DFT results

vdW-DF2 gives Hf(NMe2)4 adsorbed on bare NiAl(110) (non-dissociative adsorption, θ = 1.08 nm⁻²) a min. d(Hf–Ni), adsorbate Hf to surface Ni of 2.76 Å.